First-principles data

Compound, Symmetry, Case, Theory, Remark, Formation energy E_f [eV]
Sn2Pt3S3Se7, P3m1, "neutral Se vacancy (site 4 of 7), 45-atom cell, from the pure elements", DFT (LDA), doubtful: it includes the strain energy of another functional's geometry, 2.35
Ge6SSe4Te, P3m1, "neutral Te vacancy, 48-atom cell, from the pure elements", DFT-PBEsol, -, 2.04